{"formula": "Hf-doped MgZnO₂ (Pmc2₁) with 3.12% of the Mg sites replaced by Hf (6.6×10²⁰ cm⁻³)", "case": "ordered alloy, periodic dopants in charge state q = 0, undoped lattice parameters from r2SCAN, w/o SOC", "xc": "r2SCAN", "remark": "the same calculation in HSE06 missed its lab check", "optical effective mass along a (undoped host with as many electrons in rigid bands) [m_e]": 0.496, "optical effective mass along b (undoped host with as many electrons in rigid bands) [m_e]": 0.516, "optical effective mass along c (undoped host with as many electrons in rigid bands) [m_e]": 0.505}
{"formula": "MgZnO₂:Ce (space group Pmc2₁) with Ce substituting 6.25% of Zn, [Ce_Zn] = 1.3×10²¹ cm⁻³", "case": "ordered alloy, periodic dopants in charge state q = 0, undoped lattice parameters from r2SCAN, w/o SOC", "xc": "r2SCAN", "remark": "the same calculation in HSE06 missed its lab check; dopant states pin the Fermi level, so the carrier count is an estimate", "optical effective mass along a (undoped host with as many electrons in rigid bands) [m_e]": 0.479, "optical effective mass along b (undoped host with as many electrons in rigid bands) [m_e]": 0.498, "optical effective mass along c (undoped host with as many electrons in rigid bands) [m_e]": 0.488}
{"formula": "β-Ga2O3 (C2/m) with P on 1.67% of the Ga sites (6.3×10²⁰ cm⁻³)", "case": "periodic array of neutral dopants, site beside 4 O, at the undoped r2SCAN lattice, site symmetry m, no spin-orbit coupling", "xc": "TASK on r2SCAN geometries", "remark": "the same calculation in HSE06 missed its lab check", "optical effective mass along a (undoped host with as many electrons in rigid bands) [m_e]": 0.488, "optical effective mass along b (undoped host with as many electrons in rigid bands) [m_e]": 0.459, "optical effective mass normal to a and b (undoped host with as many electrons in rigid bands) [m_e]": 0.455}
{"formula": "β-Ga2O3 (C2/m) with Ta on 8.33% of the Ga sites (3.2×10²¹ cm⁻³)", "case": "periodic array of neutral dopants, site beside 6 O, at the undoped r2SCAN lattice, site symmetry m, no spin-orbit coupling", "xc": "r2SCAN", "remark": "the same calculation in HSE06 missed its lab check; dopant states pin the Fermi level, so the carrier count is an estimate", "optical effective mass along a (undoped host with as many electrons in rigid bands) [m_e]": 0.547, "optical effective mass along b (undoped host with as many electrons in rigid bands) [m_e]": 0.519, "optical effective mass normal to a and b (undoped host with as many electrons in rigid bands) [m_e]": 0.518}